DFT results

| Crystal | Space group | System | expt. | Theory | Energy of formation [eV/atom] |
|---|---|---|---|---|---|
| Y2GeO5 | C2/c | - | - | DFT (r2SCAN) | -3.2 |
| Sb5Se | Imm2 | - | - | r2SCAN+rVV10 | 0.0 |
| TaFeBa4O8 | Cmmm | - | - | r2SCAN+U | -3.0 |
| As16Te3 | R-3m | - | - | r2SCAN+rVV10 | 0.0 |
| IrSb6O12 | R-3 | - | - | DFT (r2SCAN) | -1.2 |
| La4Ba3O9 | R3 | - | - | r2SCAN0 | -3.3 |
| BeZnO2 | Pna21 | - | - | DFT (r2SCAN) | -2.3 |
| In2Ge2O7 | P21 | no spin | - | DFT (r2SCAN) | -1.8 |
| rhombohedral Bi2Se3 | R-3m | - | formation enthalpy = -140.2 kJ/mol (298 K) | r2SCAN+rVV10 | -0.4 |
| Na3K2SiP3 | Pnma | - | - | DFT (r2SCAN) | -0.6 |
| Ga2GeO5 | P-1 | - | - | r2SCAN+rVV10 | -2.0 |
| P4Se5 | P21 | - | - | r2SCAN+rVV10 | 0.0 |
| BiAlCdTe | Pmn21 | - | - | r2SCANh | -0.3 |
| ZnMgSe2 | Pmn21 | - | - | r2SCAN+rVV10 | -1.1 |
| CdHgCa2S4 | I-42m | - | - | r2SCAN+rVV10 | -1.3 |
| chalcopyrite CuBSe2 | I-42d | - | - | hybrid DFT (HSE06) | -0.2 |
| Au4Mg2Ca | I4/mmm | - | - | DFT (r2SCAN) | -0.7 |
| TiMnLiO4 | Imma | - | - | r2SCAN+U | -2.6 |
| ScBiTe3 | R3m | - | - | r2SCAN+rVV10 | -0.8 |
| α-Bi2Pd | C2/m | - | - | r2SCAN+rVV10 | -0.2 |
| CoGeS | Pbca | - | - | DFT (r2SCAN) | -0.3 |
| MoTa3 | Immm | - | - | DFT (r2SCAN) | -0.1 |
| PdCaBa3 | Cm | - | - | DFT-LDA | -0.3 |
| WMnSr2O6 | P21/c | - | - | r2SCAN+U | -2.8 |
| W8Ti7 | P42/mnm | - | - | DFT (r2SCAN) | 0.1 |
| SnIn2Lu | P4/mmm | - | - | DFT (r2SCAN) | -0.4 |
| Zn2MoHf3 | Cmmm | - | - | DFT (r2SCAN) | -0.2 |
| ScHfSb | P4/nmm | - | - | DFT (r2SCAN) | -0.8 |
| MgNa2GeTe4 | I-42m | - | - | DFT (r2SCAN) | -0.7 |
| spinel Sc2ZnO4 | - | - | - | r2SCAN+rVV10 | -3.2 |
| SrCdIn4 | Cmcm | - | - | DFT (r2SCAN) | -0.3 |
| Zr4AsTe5 | C2/m | - | - | r2SCAN+rVV10 | -1.1 |